SnGe [Imm2]; r2SCAN meta-GGA; length of lattice vector a 4.324 angstrom; unit-cell parameter b 4.338 angstrom; c 30.78 angstrom